First-principles data

GaAg3 (Pm-3m, no. 221) by PBEsol → formation energy -0.03 eV per atom
AuAsSe (Cm, no. 8) by HSE06+D3(BJ) → formation energy 0.10 eV per atom
MgBi4O8 (P-1, no. 2) by PBEsol+D3(BJ) (remark: doubtful: it includes the strain energy of another functional's geometry) → formation energy -1.44 eV per atom
CsZnInBr4Cl2 (C2, no. 5) by HSE06 → formation energy -1.33 eV per atom
HfO2 (Pa-3) by LDA (remark: doubtful: it includes the strain energy of another functional's geometry) → formation energy -3.83 eV per atom [experiment: HfO2 (phase not stated): formation enthalpy -1145.5 kJ/mol, or -3.9574 eV/atom]
CaAu2Ag2 (I4/mmm, no. 139) by PET-OMat-S (machine-learned potential) → formation energy -0.39 eV per atom
HfPdAgIn (F-43m, no. 216) by PET-OMAD-S (machine-learned potential) → formation energy -0.41 eV per atom
Mg5PdAl (P4/mmm, no. 123) by HSE06 (remark: doubtful: it includes the strain energy of another functional's geometry) → formation energy -0.27 eV per atom
PtPd3 (Cmmm, no. 65) by PET-MAD-S 1.6 (machine-learned potential) → formation energy -0.05 eV per atom
Pt3SiGe (Cmcm, no. 63) by PET-OMat-S (machine-learned potential) → formation energy -0.56 eV per atom
Na2V2Br5Cl (Amm2) by PBEsol (remark: not the ground state) → formation energy -1.15 eV per atom
Mg2ZrS2O2 (Cm) by MACE-MPA-0 (machine-learned potential) → formation energy -2.12 eV per atom
ScSbO4 (P2/c) by PBEsol → formation energy -2.40 eV per atom
ZrAgGa2 (P4/mmm) by rev-vdW-DF2 → formation energy -0.41 eV per atom
SrLuCuS3 (Cmcm) by PET-OMAD-S (machine-learned potential) → formation energy -1.66 eV per atom
CaSbAsO6 (P312, no. 149) by r²SCAN → formation energy -1.99 eV per atom
T′-La2PdO4 (I4/mmm) by r²SCAN → formation energy -2.82 eV per atom
MgPb2SnTe2S2 (P2/m) by LDA → formation energy -0.50 eV per atom
MgCu2GeTe4 (I-42m, no. 121) by PET-OMAD-S (machine-learned potential) → formation energy -0.22 eV per atom
La2Cu2Sn (Immm) by optB88-vdW (remark: doubtful: it includes the strain energy of another functional's geometry) → formation energy -0.47 eV per atom
Ba4ZnAu (P4/mmm, no. 123) by AM05 (remark: doubtful: it includes the strain energy of another functional's geometry) → formation energy -0.17 eV per atom
AlAs (aluminium arsenide) (P42/mnm, no. 136) by LDA → formation energy -0.40 eV per atom [experiment: AlAs (zincblende, F-43m): formation enthalpy -116.3 kJ/mol (300 K)]
Y2ZrN2 (R-3m, no. 166) by PET-OMAD-S (machine-learned potential) (remark: doubtful: it includes the strain energy of another functional's geometry) → formation energy -1.53 eV per atom
AuS2Br (C2221, no. 20) by r2SCAN+D4 → formation energy -0.21 eV per atom
Ba4MgTe5 (I4/mmm, no. 139) by BLYP (remark: doubtful: it includes the strain energy of another functional's geometry) → formation energy -1.62 eV per atom
Ta2WRu (Fm-3m) by mBEEF → formation energy -0.32 eV per atom
VWIrPt (Pmmm) by PBEsol → formation energy -0.42 eV per atom
VWCN (R-3m, no. 166) by PBEsol → formation energy -0.40 eV per atom
Mg2BN2I (C2/c, no. 15) by WC → formation energy -1.15 eV per atom
HfNbC (Pmn21, no. 31) by r²SCAN → formation energy -0.67 eV per atom
MoSi (P213) by LDA (remark: doubtful: it includes the strain energy of another functional's geometry) → formation energy -0.41 eV per atom
CaCuAl (I4/mmm) by HSE06 (remark: doubtful: it includes the strain energy of another functional's geometry) → formation energy -0.25 eV per atom